amorphous InGaZnO4 (cooled at 270 K/ps), Ga atom (with a share of the trapped electrons; neighbours O at 1.84, 1.91 and 1.95 Å; nearest metal Ga at 2.46 Å; 3.04 Å from the defect) at interstitial H (charge -1; as a hydroxyl; nearest metals Zn at 2.6 Å, In at 2.6 Å, In at 2.7 Å, Ga at 3.0 Å and In at 3.4 Å) by HSE06 on r²SCAN geometries (remark: such values missed their lab check; a learned potential made the glass; metals trap two of the electrons, and in HSE06 such forms are almost never as stable as charge +1) -> quadrupole interaction constant C_Q of the ⁷¹Ga nucleus -31.4 MHz, EFG tensor asymmetry 0.29